DFT results

crystal  case  method  remark  flat-lying to heaped or upright conversion energy [eV]
a 4-atom W cluster on bare rutile TiO2(110)  unreacted with the surface  PBEsol  the same calculation in r2SCAN+rVV10 missed its lab check; depends on the slab's thickness  0.29
supported Pd_5 cluster on 1L SnS2 (1T polytype)  unreacted with the surface  r2SCAN+rVV10  this method missed its lab check; rests on an intact structure that is metastable against reacting with the surface; the flat form isn't level  0.77
Pd_4 on hydroxylated monoclinic HfO2(-111), terminal OH density 2.3 nm⁻², bridging OH density 2.3 nm⁻²  unreacted with the surface  rev-vdW-DF2  the same calculation in r2SCAN+rVV10 missed its lab check; may include a change of the surface itself  -0.49
a 5-atom Bi cluster on monolayer 1T-PtSe2  unreacted with the surface  PBEsol  the same calculation in r2SCAN+rVV10 missed its lab check  -1.03